Simulation summary

a shorted capacitor of polar (Pca21) Hf0.5Zr0.5O2 (001) between Ru(0001) electrodes, 8 cation planes thick, ordered alloy, hcp Ru strained to fit the film, abrupt single-domain model, polarization counted from cubic fluorite
functional: r2SCAN+rVV10
remark: this method missed its lab check; the electrode is strained by up to 5.9%; includes any change in the interface's bonding
change in the electron barrier on polarization switching (pointing away from the electrode minus toward it): -0.21 eV
change in the electron barrier on polarization switching (pointing away from the electrode minus toward it, scaled to a thick film): -0.19 eV
effective screening length: -0.016 Å

a shorted capacitor of polar (Pca21) Hf0.5Zr0.5O2 (001) between W(110) electrodes, 8 cation planes thick, ordered alloy, bcc W strained to fit the film, abrupt single-domain model, polarization counted from cubic fluorite, with 1/2 O removed and 1/2 N added for each outermost cation at its top interface, at the bottom electrode
functional: PBEsol with a finer k-mesh on r2SCAN+rVV10 geometries
remark: the same calculation in r2SCAN+rVV10 missed its lab check; includes any change in the interface's bonding
change in the electron barrier on polarization switching (pointing away from the electrode minus toward it): -0.36 eV

a shorted capacitor of wurtzite Al0.67Sc0.33N (0001) between Pt(111) electrodes, 6 cation planes thick, ordered alloy with zigzag chains of the rarer cation, fcc Pt strained to fit the film, abrupt single-domain model
functional: RPBE on r2SCAN+rVV10 geometries
remark: the same calculation in r2SCAN+rVV10 missed its lab check; the film is so thin that its interfaces distort its middle; includes any change in the interface's bonding
change in the electron barrier on polarization switching (pointing away from the electrode minus toward it): -0.20 eV

a shorted capacitor of tetragonal (P4mm) BaTiO3 (001) between Pt(001) electrodes, 21 cation planes thick, ending in TiO2, fcc Pt strained to fit the film, abrupt single-domain model
functional: spin-polarized r2SCAN+rVV10 on geometries relaxed without spin
remark: the same calculation in r2SCAN+rVV10 missed its lab check; carriers spilled into the film in r2SCAN+rVV10, so barriers and fields reflect a pinned band edge, not the interface; includes any change in the interface's bonding
change in the electron barrier on polarization switching (pointing away from the electrode minus toward it): 0.59 eV

MFM capacitor at V = 0 (film: Pca21 Hf₀.₅Zr₀.₅O₂ (001), both electrodes: Mo (110)), 8 cation planes thick, ordered alloy, bcc Mo strained to fit the film, abrupt single-domain model, polarization counted from cubic fluorite, with W in place of all the outermost cations and 1 O added for each outermost cation at its top interface, at the bottom electrode
functional: PBEsol with a finer k-mesh on r2SCAN+rVV10 geometries
remark: the same calculation in r2SCAN+rVV10 missed its lab check; includes any change in the interface's bonding
change in the electron barrier on polarization switching (pointing away from the electrode minus toward it): 0.18 eV

zero-bias junction of w-Al₀.₆₇Sc₀.₃₃N(0001) with Ti-terminated TiN(111) on both sides, 8 cation planes thick, ordered alloy with zigzag chains of the rarer cation, rock-salt TiN strained to fit the film, abrupt single-domain model, with 1/3 N removed for each outermost cation at its top interface, at the bottom electrode
functional: LDA on r2SCAN+rVV10 geometries
remark: the same calculation in r2SCAN+rVV10 missed its lab check; the electrode is strained by up to 5.6%; a band edge may be pinned at the Fermi level; includes any change in the interface's bonding
change in the electron barrier on polarization switching (pointing away from the electrode minus toward it): -1.04 eV

tetragonal-phase (P4mm) PbTiO₃(001) with SrO-terminated SrNbO₃(001) top and bottom contacts shorted together, 17 cation planes thick, ending in TiO2, cubic perovskite SrNbO3 strained to fit the film, abrupt single-domain model
functional: spin-polarized r2SCAN+rVV10 on geometries relaxed without spin
remark: the same calculation in r2SCAN+rVV10 missed its lab check; sensitive to the k-mesh; carriers spilled into the film in r2SCAN+rVV10, so barriers and fields reflect a pinned band edge, not the interface; includes any change in the interface's bonding
change in the electron barrier on polarization switching (pointing away from the electrode minus toward it): 0.47 eV

Al(001)/P4mm-PbTiO₃(001)/Al(001) junction in short circuit, 17 cation planes thick, ending in TiO2, fcc Al strained to fit the film, abrupt single-domain model
functional: TASK on r2SCAN+rVV10 geometries
remark: the same calculation in r2SCAN+rVV10 missed its lab check; sensitive to the k-mesh; carriers spilled into the film in r2SCAN+rVV10, so barriers and fields reflect a pinned band edge, not the interface; includes any change in the interface's bonding
change in the electron barrier on polarization switching (pointing away from the electrode minus toward it): 0.14 eV

Cr(001)/P4mm-PbTiO₃(001)/Cr(001) junction in short circuit, 17 cation planes thick, ending in TiO2, bcc Cr strained to fit the film, abrupt single-domain model
functional: LDA on r2SCAN+rVV10 geometries
remark: the same calculation in r2SCAN+rVV10 missed its lab check; carriers spilled into the film in r2SCAN+rVV10, so barriers and fields reflect a pinned band edge, not the interface; includes any change in the interface's bonding
change in the electron barrier on polarization switching (pointing away from the electrode minus toward it): 0.44 eV

zero-bias junction of w-Al₀.₆₇Sc₀.₃₃N(0001) with Ta-terminated TaN(111) on both sides, 8 cation planes thick, ordered alloy with zigzag chains of the rarer cation, rock-salt TaN strained to fit the film, abrupt single-domain model
functional: PBEsol with a finer k-mesh on r2SCAN+rVV10 geometries
remark: the same calculation in r2SCAN+rVV10 missed its lab check; the electrode is strained by up to 5.4%; a band edge is near the Fermi level in r2SCAN+rVV10, so carriers may spill into the film; includes any change in the interface's bonding
change in the electron barrier on polarization switching (pointing away from the electrode minus toward it): 0.66 eV

a shorted capacitor of polar (Pca21) Hf0.5Zr0.5O2 (001) between Ti-ended TiN(111) electrodes, 8 cation planes thick, ordered alloy, rock-salt TiN strained to fit the film, abrupt single-domain model, polarization counted from cubic fluorite, with 1/2 N added for each outermost cation at its top interface, at the bottom electrode
functional: r2SCAN+rVV10
remark: this method missed its lab check; a band edge is near the Fermi level in r2SCAN+rVV10, so carriers may spill into the film; includes any change in the interface's bonding
change in the electron barrier on polarization switching (pointing away from the electrode minus toward it): 0.34 eV
change in the electron barrier on polarization switching (pointing away from the electrode minus toward it, scaled to a thick film): 0.41 eV
effective screening length: 0.033 Å

tetragonal-phase (P4mm) BaTiO₃(001) with RuO₂-terminated SrRuO₃(001) top and bottom contacts shorted together, 17 cation planes thick, ending in BaO, cubic perovskite SrRuO3 strained to fit the film, abrupt single-domain model, with Pb in place of all the outermost cations at its top interface, at the top electrode
functional: TASK on r2SCAN+rVV10 geometries
remark: the same calculation in r2SCAN+rVV10 missed its lab check; sensitive to spin; a band edge is near the Fermi level in r2SCAN+rVV10, so carriers may spill into the film; includes any change in the interface's bonding
change in the electron barrier on polarization switching (pointing away from the electrode minus toward it): 0.64 eV